According to r²SCAN, boron at the Σ3 (111)[1-10] symmetric tilt grain boundary in fcc iridium (solute on the Ir site 3.0 Å away from the interface plane, boundary area of 0.77 nm² per solute atom) (remark: this method missed its lab check; the solute relaxes over 1 Å off that site) has a segregation energy with respect to the interstitial solute in bulk Ir (negative if bound) of 0.49 eV.